Calculated properties

1. ordered PtGe0.375Si0.625 [No. 6], (001)-plane biaxial strain: +1%: PBEsol D(E) averaged from about 0.4 eV below to about 0.4 eV above EF 0.271 states/eV per atom